{"compound": "Cd0.5Mn0.5Se", "space_group": "F-43m, no. 216", "system": "random solid solution", "method": "r2SCAN+rVV10", "volume [Å³ per atom]": 26.5}
{"compound": "α-V2O5", "space_group": "Pmmn", "system": "O vacancy, site 4e at 0.25 0.1 0.49, in the growth that favours it most", "method": "r2SCAN+rVV10 with HSE06 band edges", "remark": "further charges may be stable", "formation energy with Fermi level in mid gap [eV]": -0.71}